DFT results

The S–vacancy complex (S(N)–V(Al)) in AlN (charge -1, spin 1/2, about C1 symmetry, nucleus: N with 4 Al at 1.88 to 1.90 Å, 2.89 Å from the atom with the most spin, the lower in isotropic coupling's size of 2 such) was studied in PBEsol on HSE06 geometries, where its ¹⁴N Fermi contact hyperfine constant equals 2.64 MHz, its ¹⁴N anisotropic hyperfine constant b (A∥ = a + 2b) equals 2.15 MHz, its ¹⁴N nuclear quadrupole coupling constant equals -0.04 MHz and its local spin population from Voronoi analysis equals 0.039 electrons.